* ordered Sc0.875In0.125N (#65): PET-OMat-S (machine-learned potential) atomic volume 11.7 Å3/atom
* InScAl3N5 (#160): r2SCAN meta-GGA atomic volume 12.2 Å3/atom
* YRu2GeP (#107): r2SCAN meta-GGA atomic volume 16.6 Å3/atom
* Ba2PdCuSb2 (#187): mBEEF atomic volume 29.7 Å3/atom
* Cs6Au2I3Br (#5): HSE06 hybrid DFT atomic volume 55.6 Å3/atom
* Sn2STe (R-3m): PET-OMAD-S (machine-learned potential) atomic volume 27.0 Å3/atom
* Nb2Ru2CN2 (#44): DFT (PBEsol) atomic volume 11.1 Å3/atom
* AlZr2Au3 (#123): PET-OMAD-S (machine-learned potential) atomic volume 17.9 Å3/atom